When the reaction O-H* + MoCl5 → O-MoCl4* + HCl at a full inhibitor layer of 3-hexyne (bound by hexyne + H* → C6H11*; 2.7 per nm²) on amorphous MoO₃, OH coverage 4.1 nm⁻² (native MoOx model) (slab cell with a surface area of 1.46 nm²) is calculated with HSE06-D3(BJ)//r2SCAN+rVV10 (remark: not checked against measurements; one patch of a glass that a learned potential made; the separated products may be too high), the overall reaction energy, separated reactants to separated products is 0.19 eV. When an H atom (of a hydroxyl; nearest O at 0.974 and 2.29 Å; its O has Ga at 1.92 Å (which has 4 O), Zn at 1.96 Å (4 O), Zn at 2.39 Å (5 O)) at interstitial H (charge +1; as a hydroxyl; nearest metals Zn at 2.3 Å, Ga at 2.4 Å, Zn at 2.8 Å, Zn at 2.9 Å and Zn at 3.1 Å) in a-InGaZnO₄ at a low density of 5.53 g/cm³ is calculated with HSE06 on r2SCAN geometries (remark: such values missed their lab check, which had only other elements; a learned potential made the glass), the C_Q(²H) is 0.275 MHz and the η_Q is 0.07. When the isolated neutral Mg–Cu diatomic system (zero of energy at infinitely separated atoms, lowest electronic state obtained) is calculated with scalar-relativistic LDA (remark: not checked against measurements), the V(r = 1 Å) is 51.97 eV, the V(r = 1.1 Å) is 32.09 eV, the V(r = 1.2 Å) is 20.18 eV, the V(r = 1.3 Å) is 12.84 eV, the V(r = 1.4 Å) is 8.130 eV and the V(r = 1.5 Å) is 4.991 eV. We ran RPBE//r2SCAN+rVV10 on the reaction Ga(CH3)2* → GaCH3* + CH3(g) (desorption of a radical) at a surface As atom at the trench's edge on otherwise clean GaAs(001)-β2(2×4) (2.55 nm² cell) (remark: not checked against measurements; includes a rearrangement of the surface) and found that its calculated desorption energy is 2.60 eV. When an In atom (bonded to 5 O; 2.68 Å from the defect) at an O vacancy holding two H (charge +2; as one H on metal and a hydroxyl; the missing O was bonded to 2 In and 2 Zn; nearest metals In at 2.0 Å, Zn at 2.2 Å, In at 2.4 Å, Zn at 2.7 Å and Zn at 3.1 Å) in amorphous In-Ga-Zn-O (In:Ga:Zn = 3:1:1) is calculated with LAK on r2SCAN geometries (remark: such values missed their lab check, which had only other elements; a learned potential made the glass), the C_Q (e²qQ/h) of ¹¹⁵In is 236 MHz. When a free-standing (-111) film of 5 cation layers cut from monoclinic (P21/c) Hf0.5Zr0.5O2 (Hf and Zr in alternate planes, with 3 NH3 taken up on each face per 44 Å² cell) is calculated with r2SCAN+rVV10 (remark: not checked against measurements; sensitive to the arrangement of H), the effective coordination number (ECN) in cation layer 1, counting from the face with higher E_vac is 6.7, the effective coordination number (ECN) in cation layer 2, counting from the face with higher E_vac is 6.8, the effective coordination number (ECN) in cation layer 3, counting from the face with higher E_vac is 6.7, the effective coordination number (ECN) in cation layer 4, counting from the face with higher E_vac is 6.8 and the effective coordination number (ECN) in cation layer 5, counting from the face with higher E_vac is 6.7. When the reaction RuH(PF3)2* → Ru(PF3)2* + H* on Al-terminated RuAl(100) is calculated with RPBE//rev-vdW-DF2, the E_TS − E_IS, with the adsorbed reactant as initial state is 0.92 eV. We ran r2SCAN on r2SCAN+rVV10 geometries on a C atom (bonded to H and 2 C, and to Mo of the surface; C-C 1.43 to 1.45 Å, C-surface Mo 2.20 Å; one of 2 alike) of intact adsorbed pyridine on adsorbate-free Mo(110) (adsorption density 0.89 nm⁻²) and found that its ground-state Bader charge of C is -0.14 e, its final-state Bader charge of C, including the core-hole charge is -1.28 e and its Bader electron gain ΔN of the adsorbate in response to core ionization (overestimates the transferred charge) is 0.85.